With DFT-HSE06, we obtain for IrCoNi₂Si₂ (P4mm) a volume per atom of 11.9 A^3/atom.
Calculations on NiMoF₆ (R-3) with WC yield a volume per atom of 12.7 A^3/atom.